Computed values

In5GaTe2Se4, sheet
functional: LAK
remark: doubtful: it includes the strain energy of another functional's geometry
ΔE_mix vs. isostructural 2D In₅GaSe₆ and 2D In₅GaTe₆: 11.12 meV/atom

In₅GaTeSe₅, sheet
functional: DFT (PBEsol)
ΔE_mix vs. isostructural 2D In₅GaSe₆ and 2D In₅GaTe₆: 6.557 meV/atom